atomic chlorine incorporated interstitially just below the (110)-oriented Rh surface (1.6 chlorine atoms per nm², in the most stable of the sites lying 2.15 to 4.3 Å under the surface) was studied in RPBE on rescaled rev-vdW-DF2 geometries (remark: the same calculation in rev-vdW-DF2 missed its lab check on pure metals; metastable, as a structure with a displaced host atom lies over 1 eV lower), where its solution energy E_sol of Cl relative to HCl(g) − ½ H2(g) (E_sol < 0 exothermic) equals 6.44 eV and its energy relative to the Cl adatom equals 7.41 eV.